Relaxed structures from a DFT study of SiH3SiH2 adsorbed on Co/Si-terminated CoSi(100) precovered with 13.7 Si per nm²

They can include metastable forms and reference structures, such as a clean host or a free molecule. Learned potentials proposed many of the starting structures, and made any amorphous part.

A slab (Co48H5Si66), relaxed in rev-vdW-DF2 with the first 48 atoms held:
119
Lattice="12.4992 0 0 -3.1248 9.3744 0 0 0 27.5" pbc="T T F"
Co 0 2.219 6
Co 6.25 2.219 6
Co 3.125 5.344 6
Co 9.374 5.344 6
Co 0 8.469 6
Co 6.25 8.469 6
Si 0.983 0 6.055
Si 7.232 0 6.055
Si 4.107 3.125 6.055
Si 10.357 3.125 6.055
Si 0.983 6.25 6.055
Si 7.232 6.25 6.055
Si 4.687 0.58 6.874
Si 10.937 0.58 6.874
Co 2.468 1.562 6.929
Co 8.718 1.562 6.929
Si 1.562 3.704 6.874
Si 7.812 3.704 6.874
Co -0.657 4.687 6.929
Co 5.593 4.687 6.929
Si -1.562 6.829 6.874
Si 4.687 6.829 6.874
Co 2.468 7.812 6.929
Co 8.718 7.812 6.929
Co 4.687 2.468 8.21
Co 10.937 2.468 8.21
Co 1.562 5.593 8.21
Co 7.812 5.593 8.21
Co -1.562 8.718 8.21
Co 4.687 8.718 8.21
Si 0.58 1.562 8.264
Si 6.829 1.562 8.264
Si 3.704 4.687 8.264
Si 9.954 4.687 8.264
Si 0.58 7.812 8.264
Si 6.829 7.812 8.264
Co 5.344 0 9.138
Co 11.594 0 9.138
Si 3.125 0.983 9.084
Si 9.374 0.983 9.084
Co 2.219 3.125 9.138
Co 8.469 3.125 9.138
Si 0 4.107 9.084
Si 6.25 4.107 9.084
Co -0.906 6.25 9.138
Co 5.344 6.25 9.138
Si 3.125 7.232 9.084
Si 9.374 7.232 9.084
Co 0.013 2.221 10.407
Co 6.262 2.213 10.411
Co 3.118 5.334 10.431
Co 9.386 5.337 10.421
Co -0.006 8.461 10.43
Co 6.242 8.461 10.432
Si 0.984 0.014 10.51
Si 7.236 0.009 10.511
Si 4.118 3.119 10.473
Si 10.364 3.134 10.487
Si 0.978 6.241 10.487
Si 7.237 6.248 10.467
Si 4.694 0.585 11.268
Si 10.94 0.589 11.268
Si 1.556 3.688 11.3
Si 7.807 3.685 11.295
Co 5.61 4.7 11.319
Si 4.68 6.844 11.303
Si -1.573 6.855 11.296
Co 2.49 7.801 11.309
Co 8.733 7.802 11.31
Co 2.452 1.575 11.365
Co 8.692 1.576 11.385
Co -0.648 4.702 11.35
Co 4.724 2.465 12.609
Co 10.967 2.464 12.599
Co 7.839 5.516 12.615
Si 3.743 4.617 12.665
Co 1.532 5.503 12.657
Si 0.607 7.761 12.733
Si 6.835 7.764 12.739
Co 4.714 8.749 12.735
Co -1.535 8.769 12.725
Si 9.997 4.643 12.761
Si 0.604 1.608 12.867
Si 6.844 1.589 12.861
Co 2.219 9.274 13.444
Co 8.472 9.268 13.428
Si 3.238 0.913 13.457
Si 9.487 0.921 13.469
Si 6.213 4.074 13.514
Co -0.96 6.296 13.501
Co 5.277 6.251 13.54
Si 9.329 7.136 13.463
Si 3.082 7.177 13.461
Si -0.017 4.071 13.587
Co 2.292 3.099 13.696
Co 8.445 3.121 13.724
Si 2.776 5.228 14.839
Si 8.361 5.228 14.919
Si -0.859 7.909 15.141
Si 0.457 0.106 15.211
Si 5.442 7.789 15.242
Si 3.591 9.328 15.231
Si 1.125 9.317 15.55
Si 7.38 9.261 15.516
Si 9.688 2.167 15.644
Si 3.529 2.304 15.565
Si -1.853 5.745 15.621
Si 7.371 2.223 15.652
Si 1.197 2.344 15.708
Si 6.075 5.514 15.689
Si -0.87 3.576 15.784
Si 5.451 3.391 16.499
H 6.562 0.116 18.716
Si 5.35 3.057 18.827
H 4.138 0.103 18.895
Si 5.387 0.77 19.368
H 4.115 3.704 19.375
H 6.543 3.732 19.431
H 5.496 0.592 20.849

A slab (Co48H5Si66), relaxed in rev-vdW-DF2 with the first 48 atoms held:
119
Lattice="12.4992 0 0 -3.1248 9.3744 0 0 0 27.5" pbc="T T F"
Co 0 2.219 6
Co 6.25 2.219 6
Co 3.125 5.344 6
Co 9.374 5.344 6
Co 0 8.469 6
Co 6.25 8.469 6
Si 0.983 0 6.055
Si 7.232 0 6.055
Si 4.107 3.125 6.055
Si 10.357 3.125 6.055
Si 0.983 6.25 6.055
Si 7.232 6.25 6.055
Si 4.687 0.58 6.874
Si 10.937 0.58 6.874
Co 2.468 1.562 6.929
Co 8.718 1.562 6.929
Si 1.562 3.704 6.874
Si 7.812 3.704 6.874
Co -0.657 4.687 6.929
Co 5.593 4.687 6.929
Si -1.562 6.829 6.874
Si 4.687 6.829 6.874
Co 2.468 7.812 6.929
Co 8.718 7.812 6.929
Co 4.687 2.468 8.21
Co 10.937 2.468 8.21
Co 1.562 5.593 8.21
Co 7.812 5.593 8.21
Co -1.562 8.718 8.21
Co 4.687 8.718 8.21
Si 0.58 1.562 8.264
Si 6.829 1.562 8.264
Si 3.704 4.687 8.264
Si 9.954 4.687 8.264
Si 0.58 7.812 8.264
Si 6.829 7.812 8.264
Co 5.344 0 9.138
Co 11.594 0 9.138
Si 3.125 0.983 9.084
Si 9.374 0.983 9.084
Co 2.219 3.125 9.138
Co 8.469 3.125 9.138
Si 0 4.107 9.084
Si 6.25 4.107 9.084
Co -0.906 6.25 9.138
Co 5.344 6.25 9.138
Si 3.125 7.232 9.084
Si 9.374 7.232 9.084
Co 0.013 2.221 10.407
Co 6.262 2.213 10.411
Co 3.118 5.334 10.431
Co 9.386 5.337 10.421
Co -0.006 8.461 10.43
Co 6.242 8.461 10.432
Si 0.984 0.014 10.51
Si 7.236 0.009 10.512
Si 4.118 3.119 10.474
Si 10.364 3.134 10.487
Si 0.978 6.241 10.487
Si 7.237 6.249 10.467
Si 4.694 0.585 11.268
Si 10.94 0.589 11.268
Si 1.556 3.688 11.3
Si 7.807 3.684 11.295
Co 5.61 4.7 11.319
Si 4.68 6.844 11.303
Si -1.573 6.854 11.296
Co 2.49 7.801 11.309
Co 8.732 7.802 11.31
Co 2.452 1.575 11.365
Co 8.692 1.576 11.385
Co -0.648 4.702 11.35
Co 4.724 2.465 12.61
Co 10.967 2.464 12.599
Co 7.839 5.516 12.615
Si 3.743 4.617 12.665
Co 1.532 5.503 12.657
Si 0.607 7.761 12.733
Si 6.835 7.764 12.739
Co 4.714 8.749 12.736
Co -1.535 8.769 12.725
Si 9.997 4.643 12.761
Si 0.604 1.607 12.867
Si 6.844 1.589 12.862
Co 2.22 9.274 13.444
Co 8.472 9.268 13.427
Si 3.238 0.913 13.457
Si 9.487 0.922 13.47
Si 6.213 4.074 13.514
Co -0.96 6.295 13.501
Co 5.278 6.251 13.539
Si 9.329 7.136 13.462
Si 3.082 7.177 13.461
Si -0.017 4.071 13.587
Co 2.29 3.099 13.695
Co 8.444 3.121 13.725
Si 2.775 5.229 14.838
Si 8.361 5.229 14.919
Si -0.859 7.909 15.141
Si 0.457 0.106 15.21
Si 5.442 7.79 15.24
Si 3.59 9.328 15.232
Si 1.124 9.319 15.548
Si 7.38 9.261 15.516
Si 9.687 2.167 15.645
Si 3.528 2.305 15.563
Si -1.852 5.745 15.621
Si 7.371 2.223 15.656
Si 1.196 2.344 15.708
Si 6.074 5.515 15.688
Si -0.871 3.575 15.783
Si 5.449 3.392 16.498
H 6.357 0.055 18.759
Si 5.319 3.064 18.824
H 3.93 0.189 18.855
Si 5.202 0.781 19.369
H 6.544 3.667 19.441
H 4.12 3.786 19.358
H 5.25 0.603 20.853

A slab (Co48H5Si66), relaxed in rev-vdW-DF2 with the first 48 atoms held:
119
Lattice="12.4992 0 0 -3.1248 9.3744 0 0 0 27.5" pbc="T T F"
Co 0 2.219 6
Co 6.25 2.219 6
Co 3.125 5.344 6
Co 9.374 5.344 6
Co 0 8.469 6
Co 6.25 8.469 6
Si 0.983 0 6.055
Si 7.232 0 6.055
Si 4.107 3.125 6.055
Si 10.357 3.125 6.055
Si 0.983 6.25 6.055
Si 7.232 6.25 6.055
Si 4.687 0.58 6.874
Si 10.937 0.58 6.874
Co 2.468 1.562 6.929
Co 8.718 1.562 6.929
Si 1.562 3.704 6.874
Si 7.812 3.704 6.874
Co -0.657 4.687 6.929
Co 5.593 4.687 6.929
Si -1.562 6.829 6.874
Si 4.687 6.829 6.874
Co 2.468 7.812 6.929
Co 8.718 7.812 6.929
Co 4.687 2.468 8.21
Co 10.937 2.468 8.21
Co 1.562 5.593 8.21
Co 7.812 5.593 8.21
Co -1.562 8.718 8.21
Co 4.687 8.718 8.21
Si 0.58 1.562 8.264
Si 6.829 1.562 8.264
Si 3.704 4.687 8.264
Si 9.954 4.687 8.264
Si 0.58 7.812 8.264
Si 6.829 7.812 8.264
Co 5.344 0 9.138
Co 11.594 0 9.138
Si 3.125 0.983 9.084
Si 9.374 0.983 9.084
Co 2.219 3.125 9.138
Co 8.469 3.125 9.138
Si 0 4.107 9.084
Si 6.25 4.107 9.084
Co -0.906 6.25 9.138
Co 5.344 6.25 9.138
Si 3.125 7.232 9.084
Si 9.374 7.232 9.084
Co 0.013 2.221 10.407
Co 6.262 2.213 10.412
Co 3.118 5.334 10.431
Co 9.386 5.337 10.421
Co -0.006 8.461 10.43
Co 6.242 8.461 10.431
Si 0.984 0.014 10.51
Si 7.236 0.009 10.512
Si 4.117 3.118 10.473
Si 10.364 3.134 10.487
Si 0.977 6.241 10.488
Si 7.237 6.248 10.467
Si 4.694 0.585 11.269
Si 10.94 0.589 11.268
Si 1.556 3.688 11.3
Si 7.807 3.684 11.296
Co 5.611 4.699 11.317
Si 4.679 6.844 11.302
Si -1.573 6.854 11.296
Co 2.489 7.802 11.31
Co 8.733 7.802 11.309
Co 2.452 1.574 11.364
Co 8.691 1.577 11.386
Co -0.648 4.701 11.35
Co 4.723 2.465 12.611
Co 10.966 2.464 12.598
Co 7.839 5.514 12.614
Si 3.744 4.617 12.661
Co 1.533 5.504 12.657
Si 0.607 7.761 12.735
Si 6.835 7.765 12.736
Co 4.714 8.75 12.736
Co -1.535 8.768 12.725
Si 9.996 4.641 12.762
Si 0.604 1.608 12.867
Si 6.844 1.589 12.867
Co 2.219 9.276 13.449
Co 8.471 9.268 13.426
Si 3.237 0.91 13.456
Si 9.487 0.922 13.47
Si 6.213 4.074 13.513
Co -0.96 6.294 13.501
Co 5.278 6.253 13.535
Si 9.329 7.135 13.462
Si 3.08 7.181 13.462
Si -0.016 4.07 13.588
Co 2.289 3.1 13.691
Co 8.443 3.119 13.731
Si 2.795 5.23 14.835
Si 8.362 5.229 14.919
Si -0.859 7.909 15.14
Si 0.458 0.107 15.208
Si 5.44 7.795 15.234
Si 3.584 9.329 15.243
Si 3.533 2.307 15.55
Si 7.381 9.262 15.516
Si 9.693 2.17 15.642
Si -1.852 5.746 15.622
Si 1.122 9.318 15.56
Si 7.377 2.219 15.677
Si 1.2 2.344 15.704
Si 6.074 5.52 15.678
Si -0.865 3.579 15.79
Si 5.449 3.402 16.489
H 2.034 4.436 18.374
H 3.647 6.245 18.578
Si 5.006 3.381 18.797
Si 3.245 4.908 19.111
H 4.619 2.01 19.258
H 6.223 3.817 19.553
H 2.908 5.044 20.561

A slab (Co48H5Si66), relaxed in rev-vdW-DF2 with the first 48 atoms held:
119
Lattice="12.4992 0 0 -3.1248 9.3744 0 0 0 27.5" pbc="T T F"
Co 0 2.219 6
Co 6.25 2.219 6
Co 3.125 5.344 6
Co 9.374 5.344 6
Co 0 8.469 6
Co 6.25 8.469 6
Si 0.983 0 6.055
Si 7.232 0 6.055
Si 4.107 3.125 6.055
Si 10.357 3.125 6.055
Si 0.983 6.25 6.055
Si 7.232 6.25 6.055
Si 4.687 0.58 6.874
Si 10.937 0.58 6.874
Co 2.468 1.562 6.929
Co 8.718 1.562 6.929
Si 1.562 3.704 6.874
Si 7.812 3.704 6.874
Co -0.657 4.687 6.929
Co 5.593 4.687 6.929
Si -1.562 6.829 6.874
Si 4.687 6.829 6.874
Co 2.468 7.812 6.929
Co 8.718 7.812 6.929
Co 4.687 2.468 8.21
Co 10.937 2.468 8.21
Co 1.562 5.593 8.21
Co 7.812 5.593 8.21
Co -1.562 8.718 8.21
Co 4.687 8.718 8.21
Si 0.58 1.562 8.264
Si 6.829 1.562 8.264
Si 3.704 4.687 8.264
Si 9.954 4.687 8.264
Si 0.58 7.812 8.264
Si 6.829 7.812 8.264
Co 5.344 0 9.138
Co 11.594 0 9.138
Si 3.125 0.983 9.084
Si 9.374 0.983 9.084
Co 2.219 3.125 9.138
Co 8.469 3.125 9.138
Si 0 4.107 9.084
Si 6.25 4.107 9.084
Co -0.906 6.25 9.138
Co 5.344 6.25 9.138
Si 3.125 7.232 9.084
Si 9.374 7.232 9.084
Co 0.013 2.221 10.407
Co 6.262 2.213 10.412
Co 3.118 5.334 10.431
Co 9.386 5.337 10.421
Co -0.006 8.461 10.43
Co 6.242 8.461 10.431
Si 0.984 0.014 10.51
Si 7.236 0.009 10.512
Si 4.117 3.118 10.474
Si 10.364 3.134 10.487
Si 0.978 6.241 10.488
Si 7.237 6.248 10.467
Si 4.694 0.585 11.269
Si 10.94 0.589 11.268
Si 1.556 3.688 11.3
Si 7.807 3.684 11.296
Co 5.611 4.699 11.318
Si 4.68 6.844 11.302
Si -1.572 6.854 11.296
Co 2.489 7.802 11.31
Co 8.733 7.802 11.309
Co 2.452 1.574 11.364
Co 8.692 1.577 11.386
Co -0.648 4.701 11.35
Co 4.723 2.465 12.611
Co 10.966 2.464 12.598
Co 7.839 5.515 12.614
Si 3.744 4.617 12.662
Co 1.533 5.504 12.657
Si 0.607 7.761 12.734
Si 6.835 7.765 12.736
Co 4.714 8.749 12.736
Co -1.535 8.768 12.725
Si 9.996 4.641 12.762
Si 0.604 1.608 12.867
Si 6.844 1.589 12.867
Co 2.219 9.275 13.45
Co 8.471 9.268 13.426
Si 3.238 0.911 13.456
Si 9.487 0.922 13.47
Si 6.213 4.074 13.513
Co -0.96 6.294 13.501
Co 5.278 6.253 13.535
Si 9.329 7.135 13.462
Si 3.081 7.18 13.462
Si -0.016 4.07 13.588
Co 2.289 3.1 13.691
Co 8.443 3.119 13.731
Si 2.792 5.23 14.836
Si 8.362 5.229 14.919
Si -0.859 7.909 15.14
Si 0.457 0.107 15.208
Si 5.44 7.794 15.234
Si 3.584 9.329 15.243
Si 7.381 9.262 15.516
Si 9.693 2.17 15.643
Si 3.532 2.307 15.551
Si -1.852 5.746 15.622
Si 1.122 9.319 15.56
Si 7.377 2.219 15.676
Si 1.199 2.344 15.704
Si 6.074 5.519 15.678
Si -0.865 3.579 15.79
Si 5.45 3.401 16.49
H 2.042 4.429 18.402
H 3.658 6.236 18.587
Si 5.017 3.374 18.8
Si 3.26 4.901 19.127
H 4.632 2.001 19.257
H 6.238 3.806 19.552
H 2.937 5.041 20.58

A slab (Co48H5Si66), relaxed in rev-vdW-DF2 with the first 48 atoms held:
119
Lattice="12.4992 0 0 -3.1248 9.3744 0 0 0 27.5" pbc="T T F"
Co 0 2.219 6
Co 6.25 2.219 6
Co 3.125 5.344 6
Co 9.374 5.344 6
Co 0 8.469 6
Co 6.25 8.469 6
Si 0.983 0 6.055
Si 7.232 0 6.055
Si 4.107 3.125 6.055
Si 10.357 3.125 6.055
Si 0.983 6.25 6.055
Si 7.232 6.25 6.055
Si 4.687 0.58 6.874
Si 10.937 0.58 6.874
Co 2.468 1.562 6.929
Co 8.718 1.562 6.929
Si 1.562 3.704 6.874
Si 7.812 3.704 6.874
Co -0.657 4.687 6.929
Co 5.593 4.687 6.929
Si -1.562 6.829 6.874
Si 4.687 6.829 6.874
Co 2.468 7.812 6.929
Co 8.718 7.812 6.929
Co 4.687 2.468 8.21
Co 10.937 2.468 8.21
Co 1.562 5.593 8.21
Co 7.812 5.593 8.21
Co -1.562 8.718 8.21
Co 4.687 8.718 8.21
Si 0.58 1.562 8.264
Si 6.829 1.562 8.264
Si 3.704 4.687 8.264
Si 9.954 4.687 8.264
Si 0.58 7.812 8.264
Si 6.829 7.812 8.264
Co 5.344 0 9.138
Co 11.594 0 9.138
Si 3.125 0.983 9.084
Si 9.374 0.983 9.084
Co 2.219 3.125 9.138
Co 8.469 3.125 9.138
Si 0 4.107 9.084
Si 6.25 4.107 9.084
Co -0.906 6.25 9.138
Co 5.344 6.25 9.138
Si 3.125 7.232 9.084
Si 9.374 7.232 9.084
Co 0.013 2.221 10.407
Co 6.262 2.213 10.412
Co 3.118 5.334 10.431
Co 9.386 5.337 10.421
Co -0.006 8.461 10.43
Co 6.242 8.461 10.431
Si 0.984 0.014 10.51
Si 7.236 0.009 10.512
Si 4.117 3.118 10.473
Si 10.364 3.134 10.487
Si 0.978 6.241 10.488
Si 7.237 6.248 10.467
Si 4.695 0.585 11.269
Si 10.94 0.589 11.268
Si 1.556 3.688 11.3
Si 7.807 3.684 11.296
Co 5.611 4.699 11.318
Si 4.68 6.844 11.302
Si -1.572 6.854 11.296
Co 2.489 7.802 11.31
Co 8.733 7.802 11.309
Co 2.452 1.574 11.364
Co 8.692 1.577 11.386
Co -0.648 4.701 11.35
Co 4.723 2.465 12.611
Co 10.966 2.464 12.598
Co 7.839 5.515 12.614
Si 3.744 4.617 12.662
Co 1.532 5.504 12.657
Si 0.607 7.761 12.734
Si 6.835 7.765 12.736
Co 4.714 8.749 12.736
Co -1.535 8.768 12.725
Si 9.996 4.641 12.762
Si 0.604 1.608 12.867
Si 6.844 1.589 12.867
Co 2.219 9.275 13.45
Co 8.471 9.268 13.426
Si 3.238 0.911 13.456
Si 9.487 0.922 13.47
Si 6.213 4.074 13.513
Co -0.96 6.294 13.501
Co 5.278 6.253 13.535
Si 9.329 7.135 13.462
Si 3.081 7.18 13.462
Si -0.016 4.07 13.588
Co 2.289 3.1 13.691
Co 8.443 3.119 13.731
Si 2.792 5.229 14.836
Si 8.362 5.229 14.919
Si -0.859 7.909 15.14
Si 0.457 0.107 15.208
Si 5.44 7.794 15.234
Si 3.585 9.329 15.243
Si 7.381 9.262 15.516
Si 9.693 2.17 15.643
Si 3.532 2.307 15.551
Si -1.852 5.746 15.622
Si 1.122 9.318 15.56
Si 7.377 2.219 15.676
Si 1.199 2.344 15.704
Si 6.074 5.518 15.678
Si -0.865 3.579 15.79
Si 5.45 3.401 16.491
H 2.038 4.422 18.409
H 3.651 6.235 18.571
Si 5.018 3.377 18.8
Si 3.259 4.903 19.124
H 4.636 2.005 19.263
H 6.24 3.815 19.549
H 2.942 5.054 20.577
